Calculated properties

With a mean-field microkinetic model on optB88-vdW//rev-vdW-DF2 (worse than guessing on published processes), we obtain for the Mo(CH2CHCHCH2)3/N2H4 thermal ALD process for Mo on Mo(110) (doses: 10 Pa for 2 s then 100 Pa for 10 s, with 5 s purges) (remark: this model missed its lab check; the precursor already loosens a ligand as it lands; the model has no sink for the precursor's carbon, so any that stays limits growth; saturation is unsure, as dense layers rebuild the surface; no growth of Mo, with solid MoN favoured; that may be false, as this functional puts deposition too far uphill) a net Mo growth per cycle (200 °C) of 0.00 atoms/nm².